{"formula": "barium hypophosphite (Ba(H2PO2)2)", "sg": "Ccce, orthorhombic", "xc": "r2SCAN+rVV10", "effective mass of holes in the a direction [m_e]": 0.99, "hole effective mass along the b axis [m_e]": 1.7, "hole effective mass along the c axis [m_e]": 8.6}
{"formula": "Rb2NaAmCl6", "sg": "C2/m", "xc": "DFT-HSE06", "theoretical band gap [eV]": 3.10}
{"formula": "HfFeCoB2", "sg": "I-4m2", "xc": "DFT-r2SCAN", "electric field gradient Vzz at Co [×10²¹ V/m²]": 3.79, "quadrupole asymmetry parameter for cobalt": 0.00, "Co quadrupolar coupling magnitude [MHz]": 38.5, "highest-frequency Co NQR line [MHz]": 8.25, "electric field gradient Vzz at B [×10²¹ V/m²]": -0.20, "quadrupole asymmetry parameter for boron": 0.81}
{"formula": "hexagonal Sb2Te", "sg": "P-3m1", "xc": "r2SCAN+rVV10", "g(EF) [per eV per atom]": 0.050}
{"formula": "Sc2MgAg", "sg": "P4/mmm, tetragonal", "xc": "DFT-r2SCAN", "V/N [Å3/atom]": 21.4}
{"formula": "YRhGa4", "sg": "Pmma, orthorhombic", "xc": "DFT-r2SCAN", "4d orbital population per Y atom (occupied states)": 2.1, "DOS-weighted average of E − EF over occupied Y 4d states [eV]": -3.02, "4d orbital population per Rh atom (occupied states)": 8.3, "DOS-weighted average of E − EF over occupied Rh 4d states [eV]": -3.64, "4s orbital population per Ga atom (occupied states)": 1.0, "DOS-weighted average of E − EF over occupied Ga 4s states [eV]": -7.19}
{"formula": "LaZrIn2", "sg": "Pmmm", "xc": "DFT-r2SCAN", "shortest In–In distance [Å]": 3.04, "nearest-neighbour bond length d(Zr–In) [Å]": 3.15, "shortest La–La distance [Å]": 3.28}
{"formula": "Li2BaAl2Ge2", "sg": "R-3m, rhombohedral", "xc": "DFT-r2SCAN", "C_abs/V of a small sphere in water (400–700 nm) [μm²/μm³]": 8.9, "C_abs/V of a small sphere in water (700–1350 nm) [μm²/μm³]": 2.8}
{"formula": "Ba4Ag2O", "sg": "I4/mmm", "xc": "DFT-r2SCAN", "nearest-neighbour bond length d(Ba–O) [Å]": 2.66, "nearest-neighbour bond length d(Ba–Ag) [Å]": 3.36}
{"formula": "Zn2GaAl5", "sg": "Cmcm, orthorhombic", "xc": "DFT-r2SCAN", "ε1 at 633 nm": -24, "ε″(633 nm)": 32}
{"formula": "La2CoPd3Ge4", "sg": "P4mm, tetragonal", "xc": "DFT-r2SCAN", "ε1 at 633 nm": -0.96, "ε″(633 nm)": 11}
{"formula": "CrSbTe3", "sg": "Pnma, orthorhombic", "xc": "r2SCAN+rVV10", "Sb quadrupolar coupling magnitude [MHz]": 191, "highest-frequency Sb NQR line [MHz]": 56.3}
{"formula": "K2Sn5Cl12", "sg": "C2/m", "xc": "r2SCAN+rVV10", "E_f [eV per atom]": -1.40}
{"formula": "KNaI2", "sg": "R-3m, rhombohedral", "xc": "r2SCAN+rVV10", "electric field gradient Vzz at K [×10²¹ V/m²]": -0.48, "quadrupole asymmetry parameter for potassium": 0.00, "K quadrupolar coupling magnitude [MHz]": 0.704, "highest-frequency K NQR line [MHz]": 0.352, "electric field gradient Vzz at Na [×10²¹ V/m²]": 0.109, "quadrupole asymmetry parameter for sodium": 0.00}
{"formula": "Sc3Ru3Ga2B", "sg": "P-62m", "xc": "DFT-r2SCAN", "bare plasma frequency ωpl [eV]": 2.78, "RMS Fermi velocity [×10⁵ m/s]": 3.55, "product of resistivity and mean free path [×10⁻¹⁶ Ω m²]": 23.8, "lowest plasma frequency ωp [eV]": 2.72, "largest intraband plasma frequency [eV]": 2.82, "resistivity scaling figure of merit ρλ for the best axis [×10⁻¹⁶ Ω m²]": 22.3}
{"formula": "Sr2Pd5Cu5", "sg": "Pmmm, orthorhombic", "xc": "DFT-r2SCAN", "bare plasma frequency ωpl [eV]": 4.01, "RMS Fermi velocity [×10⁵ m/s]": 6.64, "product of resistivity and mean free path [×10⁻¹⁶ Ω m²]": 21.1, "lowest plasma frequency ωp [eV]": 3.40, "largest intraband plasma frequency [eV]": 4.93, "resistivity scaling figure of merit ρλ for the best axis [×10⁻¹⁶ Ω m²]": 15.4}
{"formula": "Hf4FePd15", "sg": "P4/mmm", "xc": "DFT-r2SCAN", "DOS at EF with SOC [per eV per atom]": 0.09}
{"formula": "La2AgIn", "sg": "Fm-3m, cubic", "xc": "DFT-r2SCAN", "unscreened Drude plasma energy [eV]": 2.70, "first (lowest) plasmon energy [eV]": 10.71, "−Re(ε)/Im(ε) at a wavelength of 633 nm": 0.05, "solar energy absorption of an opaque layer [%]": 42, "daylight transmission at 10 nm thickness [%]": 25, "avg. Im ε_inter for λ from 800 to 2500 nm": 38}
{"formula": "Ba2Mg2Zn", "sg": "C2/c, monoclinic", "xc": "DFT-r2SCAN", "Js [T]": 0.019, "spin polarization P at the Fermi energy [%]": 4}
{"formula": "Rb2OsBr4F2", "sg": "C2/m", "xc": "r2SCAN+rVV10", "average osmium spin moment with its induced spin polarisation included [μB]": 2}
{"formula": "CaAu7Ga2Sn2", "sg": "Cmmm", "xc": "DFT-r2SCAN", "5s orbital population per Sn atom (occupied states)": 1.7, "DOS-weighted average of E − EF over occupied Sn 5s states [eV]": -6.94, "5p orbital population per Sn atom (occupied states)": 2.6, "DOS-weighted average of E − EF over occupied Sn 5p states [eV]": -3.66}
{"formula": "Ca2CrTiO6", "sg": "P21/c, monoclinic", "xc": "r2SCAN+U", "elastic modulus c44 [GPa]": 122, "elastic modulus c55 [GPa]": 114, "elastic modulus c66 [GPa]": 110, "elastic modulus c15 [GPa]": -5.7, "elastic modulus c25 [GPa]": 1.5, "elastic modulus c35 [GPa]": 0.2}
{"formula": "Rb2HPO3", "sg": "Pnma, orthorhombic", "xc": "r2SCAN shifted to the HSE06 gap", "refractive index along the a axis at 589 nm": 1.57, "refractive index along the b axis at 589 nm": 1.56, "index of refraction for c-polarized light (589 nm)": 1.56}
{"formula": "Cu2NiGeO4", "sg": "P2/m, monoclinic", "xc": "r2SCAN+U", "AFM–PM transition temperature TN [K]": 22, "magnetic transition temperature from mean-field theory (MFT) [K]": 38, "Curie–Weiss temperature [K]": -1.8, "spin-wave bandwidth [meV]": 17, "largest spin-wave velocity [km/s]": 4.0, "slowest spin-wave velocity vsw [km/s]": 0.82}
{"formula": "Zr4ZnSb", "sg": "P4/mcc, tetragonal", "xc": "DFT-r2SCAN", "electric field gradient Vzz at Zr [×10²¹ V/m²]": 5.27, "quadrupole asymmetry parameter for zirconium": 0.54, "Zr quadrupolar coupling magnitude [MHz]": 22.4, "highest-frequency Zr NQR line [MHz]": 6.40, "electric field gradient Vzz at Zn [×10²¹ V/m²]": 2.63, "quadrupole asymmetry parameter for zinc": 0.00}
{"formula": "CaYCuTe3", "sg": "Cmcm, orthorhombic", "xc": "r2SCAN+rVV10", "E above hull [meV atom⁻¹]": 16, "atomization energy per atom [eV per atom]": 4.38, "theoretical density [g cm⁻³]": 5.67, "E_form (SOC) [eV per atom]": -1.335}
{"formula": "DyIr3B2", "sg": "P6/mmm", "xc": "DFT-r2SCAN", "modulus of elasticity in shear [GPa]": 135, "Young's modulus [GPa]": 347, "Poisson's ratio": 0.28, "theoretical density [g cm⁻³]": 15.8, "K [GPa]": 266, "universal anisotropy index A^U": 0.43}
{"formula": "Ca2YZn9", "sg": "R-3m, rhombohedral", "xc": "DFT-r2SCAN", "unscreened Drude plasma energy [eV]": 4.84, "smallest principal value of unscreened ħω_p [eV]": 4.59, "first (lowest) plasmon energy [eV]": 12.30, "−Re(ε)/Im(ε) at a wavelength of 633 nm": 1.0, "solar energy absorption of an opaque layer [%]": 31, "daylight transmission at 10 nm thickness [%]": 32}
{"formula": "LaY2Ga", "sg": "P4/mmm, tetragonal", "xc": "DFT-r2SCAN", "ε1 at 633 nm": -1.1, "ε″(633 nm)": 19}
{"formula": "MgIrPtAl", "sg": "F-43m, cubic", "case": "193Ir Mössbauer spectrum", "xc": "DFT-r2SCAN", "Ir isomer shift δ (vs. Ir metal) [mm/s]": -0.48, "Ir quadrupole splitting [mm/s]": 0.00}
{"formula": "Sc2HfRh", "sg": "Cmcm", "xc": "DFT-r2SCAN", "V/N [Å3/atom]": 20.8}
{"formula": "Cs2KSc3F12", "sg": "R-3m", "xc": "DFT-r2SCAN", "K quadrupolar coupling magnitude [MHz]": 4.08, "highest-frequency K NQR line [MHz]": 2.04, "electric field gradient Vzz at Sc [×10²¹ V/m²]": -5.22, "quadrupole asymmetry parameter for scandium": 0.15, "Sc quadrupolar coupling magnitude [MHz]": 27.8, "highest-frequency Sc NQR line [MHz]": 5.94}